Calculations on a (11-20)-oriented Mg6Pd2Zn surface [P-3m1] (4.6 Å film) with PET-OMAD-S (machine-learned potential) yield a surface energy of 0.77 J/m². With DFT (PBEsol), we obtain for a (010)-oriented FeIr4Rh3 surface [C2/m] (5.4 Å film) a surface energy of 3.17 J/m². Calculations on a (010)-oriented HgZn2SSe2 surface [Imm2] (6.1 Å film) with DFT (PBEsol) yield a surface energy of 0.39 J/m². With HSE06 hybrid DFT, we obtain for the (010) surface of MgSnPAs [Cc] (4.2 Å film) a surface energy of 0.58 J/m². Calculations on a (100)-oriented YZrBi surface [I4/mmm] (8.5 Å film) with optB86b-vdW (remark: doubtful: it includes the strain energy of another functional's geometry) yield a surface energy of 1.43 J/m². Calculations on the (11-20) surface of YPt2Ge [P63/mmc] (10.8 Å film) with DFT (PBEsol) yield a surface energy of 1.45 J/m². Calculations on a (101)-oriented α-copper(I) tetrabromoaluminate surface [P-42c] (10.0 Å film) with HSE06 hybrid DFT yield a surface energy of 0.04 J/m². Calculations on a (110)-oriented PtGaAl4 surface [I4_1/amd] (4.2 Å film) with DFT-LDA (remark: doubtful: it includes the strain energy of another functional's geometry) yield a surface energy of 1.42 J/m².